Comparing methods with experiment: density

hexagonal RbNiF3 (P63/mmc): calculated: r2SCAN+U 4.73 g/cm³ | lab: 4.742 g/cm³ (6H, single crystal, X-ray density, X-ray diffraction); 4.74 g/cm³ (6H, powder, X-ray density, X-ray diffraction)
PbCN2 (Pnma): calculated: r2SCAN+rVV10 6.61 g/cm³; r2SCAN meta-GGA 6.37 g/cm³ | lab: 6.6 g/cm³ (293 K)
BaCdSb2 (I4/mmm): calculated: DFT (PBE) 6.208 g/cm³; DFT (PBEsol) 6.677 g/cm³; r2SCAN meta-GGA 6.31 g/cm³; HSEsol 6.64 g/cm³; r2SCAN+rVV10 6.44 g/cm³ | lab: 6.56 g/cm³ (SrZnBi2 type, single crystal, X-ray density, X-ray diffraction)
2H-WSe2: calculated: PBE+D3(BJ) 9.532 g/cm³; rVV10 8.791 g/cm³; optB86b-vdW 9.17 g/cm³; r2SCAN+D4 9.09 g/cm³; vdW-DF-cx 9.38 g/cm³; optB88-vdW 8.93 g/cm³; r2SCAN+rVV10 9.15 g/cm³; r2SCAN meta-GGA 8.69 g/cm³ | lab: 9.2 g/cm³ (hexagonal, 298 K); 9.35 g/cm³ (2H); 9 g/cm³ (hexagonal); 9.32 g/cm³
Ce2O2S (P-3m1): calculated: r2SCAN meta-GGA 6.01 g/cm³; DFT (PBE) 6.205 g/cm³; DFT (PBEsol) 6.48 g/cm³; r2SCAN+rVV10 6.08 g/cm³ | lab: 5990 kg/m³, or 5.99 g/cm³; 6.01 g/cm³ (X-ray)
Tl2HgSiSe4 (I-42m): calculated: r2SCAN meta-GGA 7.14 g/cm³; HSEsol 7.51 g/cm³; r2SCANh 7.17 g/cm³; r2SCAN+rVV10 7.39 g/cm³; HSE06 hybrid DFT 7.051 g/cm³ | lab: 7.39 g/cm³ (tetragonal, X-ray density)
KFe3(SO4)2(OH)6 (R-3m): calculated: r2SCAN+U 3.12 g/cm³ | lab: 3.09 g/cm³ (jarosite); 3.2 g/cm³ (jarosite); 3.127 g/cm³ (jarosite, X-ray cell)
fluorite-type RaF2: calculated: r2SCAN+rVV10 6.83 g/cm³; r2SCAN0 6.79 g/cm³; PBE0 6.7 g/cm³; HSE06 hybrid DFT 6.689 g/cm³; r2SCAN+U 6.72 g/cm³; r2SCAN meta-GGA 6.72 g/cm³ | lab: 6.7 g/cm³ (cubic, 298 K); 6.75 g/cm³ (C1); 6.74 g/cm³ (CaF2 type, X-ray diffraction)